Simulation summary

formula & symmetry & theory & remark & result \\
\hline
Mn2Au3Sb3 & P1, No. 1 & r²SCAN+rVV10 & - & largest site-resolved magnetic moment 4.20 μB; spontaneous magnetization 0.00 T; abs(P(E_F)) 1 %; E(lowest non-FM order) − E(FM) -76 meV per magnetic atom \\
Cr5Ge & P-3m1, No. 164 & r²SCAN & - & largest site-resolved magnetic moment 2.67 μB; spontaneous magnetization 0.30 T; abs(P(E_F)) 88 % \\
Cu3PdO4 & Cmmm, No. 65 & r²SCAN+U+rVV10 & the magnetic order is undecided & largest site-resolved magnetic moment 0.67 μB; spontaneous magnetization 0.00 T; E(lowest non-FM order) − E(FM) -23 meV per magnetic atom \\
CrAl3C3 & R3m, No. 160 & GGA-PBEsol & the magnetic order is undecided & largest site-resolved magnetic moment 1.59 μB; spontaneous magnetization 0.00 T; abs(P(E_F)) 0.00 %; E(lowest non-FM order) − E(FM) -2 meV per magnetic atom \\
SrRuO5 & P21/c, No. 14 & r²SCAN & the magnetic order is undecided & largest site-resolved magnetic moment 0.76 μB; spontaneous magnetization 0.11 T; E(lowest non-FM order) − E(FM) -1 meV per magnetic atom \\
TcClF3 & P-1, No. 2 & r²SCAN+rVV10 & - & largest site-resolved magnetic moment 1.49 μB; spontaneous magnetization 0.00 T; E(lowest non-FM order) − E(FM) -5.8 meV per magnetic atom \\
FeTiN & P4/nmm & r²SCAN & - & largest site-resolved magnetic moment 2.67 μB; spontaneous magnetization 0.00 T; abs(P(E_F)) 0.00 %; E(lowest non-FM order) − E(FM) -25 meV per magnetic atom \\
CuSc3O6 & Ia-3, No. 206 & r²SCAN & - & largest site-resolved magnetic moment 1.00 μB; spontaneous magnetization 0.00 T; E(lowest non-FM order) − E(FM) -9 meV per magnetic atom \\
MoNi2Si2 & I4/mmm, No. 139 & r²SCAN & the magnetic order is undecided & largest site-resolved magnetic moment 0.63 μB; spontaneous magnetization 0.17 T; abs(P(E_F)) 25 %; E(lowest non-FM order) − E(FM) 2 meV per magnetic atom \\
Ba2La2NiAs4 & Pmmn, No. 59 & r²SCAN & the magnetic order is undecided & largest site-resolved magnetic moment 0.28 μB; spontaneous magnetization 0.02 T; abs(P(E_F)) 29 % \\
V4C3 & I4/mmm & r²SCAN & - & largest site-resolved magnetic moment 0.46 μB; spontaneous magnetization 0.00 T; abs(P(E_F)) 0.00 %; E(lowest non-FM order) − E(FM) -5.5 meV per magnetic atom \\
Ti2V2C7S8 & P3, No. 143 & r²SCAN & the magnetic order is undecided & largest site-resolved magnetic moment 1.00 μB; spontaneous magnetization 0.08 T; abs(P(E_F)) 22 %; E(lowest non-FM order) − E(FM) 0.0 meV per magnetic atom \\
C2/c FeSiO3 clinopyroxene & - & r²SCAN+U & - & largest site-resolved magnetic moment 3.51 μB; spontaneous magnetization 0.00 T; E(lowest non-FM order) − E(FM) -1 meV per magnetic atom \\
Sn2VO5 & P-1, No. 2 & r²SCAN+U+rVV10 & - & largest site-resolved magnetic moment 1.50 μB; spontaneous magnetization 0.00 T; E(lowest non-FM order) − E(FM) -4 meV per magnetic atom \\
ScCrF5 & P21/m, No. 11 & r²SCAN+U & the magnetic order is undecided & largest site-resolved magnetic moment 3.05 μB; spontaneous magnetization 0.45 T; E(lowest non-FM order) − E(FM) 0.0 meV per magnetic atom \\
K5Sr3Nb4Mo4O24 & C2, No. 5 & r²SCAN & the magnetic order is undecided & largest site-resolved magnetic moment 0.67 μB; spontaneous magnetization 0.03 T; abs(P(E_F)) 2 % \\
BaSrRe2O6 & Fm-3m, No. 225 & HSE & - & largest site-resolved magnetic moment 1.30 μB; spontaneous magnetization 0.00 T \\
VFeSi & Pnma, No. 62 & r²SCAN & - & largest site-resolved magnetic moment 2.28 μB; spontaneous magnetization 0.00 T; abs(P(E_F)) 0.00 %; E(lowest non-FM order) − E(FM) -34 meV per magnetic atom \\
Y2CoTi2N5 & C2/m & r²SCAN & the magnetic order is undecided & largest site-resolved magnetic moment 1.73 μB; spontaneous magnetization 0.21 T; abs(P(E_F)) 54 %; E(lowest non-FM order) − E(FM) 0.0 meV per magnetic atom \\
Y2CoVN4 & C2/m & HSE & the magnetic order is undecided & largest site-resolved magnetic moment 2.00 μB; spontaneous magnetization 0.12 T; E(lowest non-FM order) − E(FM) 0.0 meV per magnetic atom \\
SrScCoRuAg & Cmcm, No. 63 & r²SCAN & the magnetic order is undecided & largest site-resolved magnetic moment 1.87 μB; spontaneous magnetization 0.17 T; abs(P(E_F)) 20 %; E(lowest non-FM order) − E(FM) 1 meV per magnetic atom \\
CrNb4Se8 & P63/mmc, No. 194 & r²SCAN+rVV10 & - & largest site-resolved magnetic moment 2.88 μB; spontaneous magnetization 0.00 T; abs(P(E_F)) 0.00 %; E(lowest non-FM order) − E(FM) -14 meV per magnetic atom \\
Ni3InIO8 & P-1, No. 2 & r²SCAN+U & - & largest site-resolved magnetic moment 1.67 μB; spontaneous magnetization 0.00 T \\
Mg2MnNi4Al & I4/mmm & r²SCAN & - & largest site-resolved magnetic moment 3.69 μB; spontaneous magnetization 0.64 T; abs(P(E_F)) 15 %; E(lowest non-FM order) − E(FM) 38.3 meV per magnetic atom \\